{"compound": "ZrO2 (polar orthorhombic Pca2₁) doped with Ca on 3.12% of the cation sublattice and charge-balanced by vacancies on 1.56% of O sites", "system": "(001) layer under equibiaxial strain of +2%, one Zr31CaO63 special quasi-random cell, domain-wall-free polarization reversal through the tetragonal phase", "method": "r²SCAN+rVV10", "remark": "this method missed its lab check; the tetragonal structure is no minimum here, so the path may pass by others; real films switch at far lower fields", "intrinsic coercive field from the maximum slope of the switching path, forward [MV/cm]": 6.5, "backward intrinsic coercive field (maximum-slope estimate from the switching path) [MV/cm]": 5.2}